| Formula | Symmetry | Case | Theory | Result | expt. |
|---|---|---|---|---|---|
| Na3TaNb2O9 | P-3m1, #164 | 10 GPa | PET-OMat-S (machine-learned potential) | atomic volume 12.2 Å^3/atom | - |
| TiVSi4 | F222 | at 1.5 GPa | r2SCAN | atomic volume 13.1 Å^3/atom | - |
| KCoNiIn9 | P-6m2, #187 | - | PET-MAD-S 1.6 (machine-learned potential) | atomic volume 23.5 Å^3/atom | - |
| t-ZrO2 | - | - | r2SCAN | average electronic part of the relative permittivity 5.104 | electronic permittivity 4.9 (tetragonal, orientation average) |